DFT results

Crystal, Space group, Method, Crystal density [g/cm³], Cohesive energy (E_coh) [eV/atom]
Sr4CoO5 (strontium cobalt oxide), Cmcm, r2SCAN, 5.11, 5.20